{"compound": "amorphous InGaZnO4 (cooled at 3 K/ps)", "system": "In atom (bonded to 5 O at 2.06 to 2.26 Å) (the higher in coupling of 2 such), defect-free, quenched sample 1", "method": "r2SCAN", "remark": "such values missed their lab check, which had only other elements; a learned potential made the glass", "quadrupole coupling C_Q of ¹¹⁵In [MHz]": 340, "field-gradient asymmetry η": 0.05}